Simulation summary

When ZrBaN₂ [P4/nmm] is calculated with PBEsol, the bulk modulus is 109 GPa.
When Ga₂Si₃O₉ [P1̄] (carriers: electrons) is calculated with HSE06, the least vertical distance from the electrons' band to the next, near its edge, in HSE06, up to 5 eV is 1.93 eV.
We ran r2SCAN on Zr₅B₈Sb₂ [P6̄m2] and found that its volume is 13.8 Å³/atom.
We ran an optimally tuned hybrid (PBE-based, with a spin-orbit correction) on HfAs₂O₇ [P2₁] and found that its calculated excess of the least direct gap over the band gap, by the optimally tuned hybrid is 0.00 eV.
We ran a learned potential, on slabs that it relaxed and DFT didn't on CrAl₃O₆ [P2₁/m] and found that its mean surface energy of the equilibrium shape, from slabs that a learned potential relaxed and DFT didn't is 1.22 J/m², its share of the equilibrium shape on its main form of face, from slabs that a learned potential relaxed and DFT didn't is 52 %, its flatness of the equilibrium shape, from slabs that a learned potential relaxed and DFT didn't is 1.4, its elongation of the equilibrium shape, from slabs that a learned potential relaxed and DFT didn't is 1.13 and its sphericity of the equilibrium shape, from slabs that a learned potential relaxed and DFT didn't is 0.81.
When PtIr [P4/nmm] is calculated with revTPSS, the calculated band gap is 0.00 eV.
We ran r2SCAN on Al₃Fe₄ [I4/mmm] and found that its volume is 12.7 Å³/atom.
We ran r2SCAN on ZrSrTeO₆ [P312] and found that its bulk modulus is 95 GPa.